DFT (LDA) gives the cesium calcium magnesium fluoride Cs₂CaMgF₆ (space group Fm3̄m) a me* of 0.42 mₑ.

DFT (r2SCAN) gives PbHg2MgTe3S (space group P1) a me* of 0.85 mₑ.